Computed values

compound & case & theory & remark & result \\
\hline
F-covered amorphous SiO$_{2}$ (4.1 F atoms/nm²) & etch step (*O)SiF3 + CF3(g) → *O• + SiF3(CF3)(g) (CF3• breaking the last Si-O back bond, from the Si side; once the site has reacted with 2 HF), initial bond lengths at one Si site: Si–F 1.56, 1.57, 1.57 Å, Si–O 1.60 Å, cell area 1.45 nm² & rev-vdW-DF2//r²SCAN+rVV10 & r2SCAN+rVV10 missed its lab check on barriers; a lower path may exist; one patch of a glass that a learned potential made; one site of one small amorphous model; other bonds change too; semilocal DFT tends to lower or remove radicals' barriers; the surface is metastable, as it has a lower form & E$_{TS}$ − E$_{products}$(ads) 0.24 eV; highest overall barrier between any state and a later state, with the desorption step counted 2.81 eV \\
B-ditantalum pentoxide & substitutional Bi impurity at the Ta site & DFT (r2SCAN) & this charge state isn't settled & shortest Bi–O separation, defect charge +2 2.00 Å; displacement of Bi from the lattice site in charge state +2 0.27 Å \\